Simulation summary

Q: What does r2SCAN+rVV10 give for the HNMe2 + clean GaSb(110) adsorption system (non-dissociative adsorption, θ = 0.63 nm⁻²)?
A: The shortest bond length between an N atom of the adsorbate and an Ga atom of the surface is 2.15 Å, the largest C-N bond length change, adsorbed minus free molecule is 0.023 Å, the largest N-H bond length change, adsorbed minus free molecule is 0.011 Å and the largest C-H bond length change, adsorbed minus free molecule is -0.010 Å.